1. orthorhombic K₄Ca₂Cd₂BiSb₃ (Fmm2, #42): LDA heat of formation -0.7 eV/atom